Calculated properties

crystal & symmetry & case & method & result \\
\hline
ZnSc4As4S & No. 160 & under uniaxial strain of -1.5% in the [11-20] direction & r2SCAN & hole effective mass (harmonic mean over directions) 1.852 m₀; strain-induced change in total energy 0.713 meV atom⁻¹; tension-positive uniaxial stress -0.544 GPa \\
LaZn2 & No. 74 & (010)-plane biaxial strain: +1.5% & PET-MAD-S 1.6 (machine-learned potential) & strain-induced change in total energy 2.210 meV atom⁻¹; average in-plane stress (tensile positive) 1.058 GPa \\
Fe2CoNiGe8 & No. 71 & (010)-plane biaxial strain: +1.6% & PBEsol & V/N 16.9 Å³/atom \\
La2MnPt3As4 & No. 115 & ferromagnetic (110) planes stacked antiferromagnetically & PBEsol & magnetic moment per atom 0.00 μB/atom \\